Crystal & Space group & System & Method & out-of-plane strain normal to (0001) [%] \\
\hline
rhombohedral ZrNbCN & R3m, no. 160 & (0001) plane strained biaxially by -1% & DFT (PBEsol) & 0.760 \\
rhombohedral LuNiFeO$_4$ & R3m, no. 160 & (0001) plane strained biaxially by +2.4% & DFT (PBE) & -2.508 \\
trigonal MnNbAs$_2$ & P-3m1, no. 164 & (0001) plane strained biaxially by +2% & DFT (PBEsol) & -2.240 \\
hexagonal Au$_2$AgSn & P-6m2, no. 187 & (0001) plane strained biaxially by -0.8% & r2SCAN meta-GGA & 1.078 \\
Ti2Zr2MoC5 & R3m & +3% biaxial strain in the (0001) plane & DFT (PBEsol) & -1.967 \\
hexagonal ZrN & P6$_3$/mmc, no. 194 & (0001) plane strained biaxially by -1.5% & DFT (PBEsol) & 0.796 \\
rhombohedral Pb$_3$CdSSe$_3$ & R3m, no. 160 & (0001) plane strained biaxially by +2% & DFT (PBEsol) & -2.289 \\
rhombohedral PrTiO$_3$ & R-3c, no. 167 & (0001) plane strained biaxially by -1% & DFT (PBE) & 0.940 \\